First-principles data

Calculations on rock salt scandium monosulfide (Fm-3m) with the RPA on two polymorphs (on r²SCAN's orbitals) yield a RPA energy relative to the other polymorph of 10 meV atom⁻¹.